Calculated properties

Q: What does DFT (PBEsol) give for Ir7Fe5 (Cmmm, #65) (remark: not the ground state)?
A: The longitudinal speed of sound in a polycrystal is 5.355 km/s, the transverse speed of sound in a polycrystal is 3.112 km/s and the elastic Debye temperature is 440.4 K.

Task: estimate the DFT (PBEsol) result for GaIn3Ti2Ca (Fmm2, #42).
Answer: longitudinal speed of sound in a polycrystal 4.680 km/s, transverse speed of sound in a polycrystal 2.671 km/s and elastic Debye temperature 323.2 K

Task: estimate the DFT (PBEsol) result for AuVNb (Cmmm, #65).
Answer: longitudinal speed of sound in a polycrystal 4.846 km/s, transverse speed of sound in a polycrystal 2.295 km/s and elastic Debye temperature 306.7 K

Q: What does DFT (PBEsol) give for In4AsNSb2 (Pm, #6)?
A: The longitudinal speed of sound in a polycrystal is 3.699 km/s, the transverse speed of sound in a polycrystal is 1.838 km/s and the elastic Debye temperature is 204.2 K.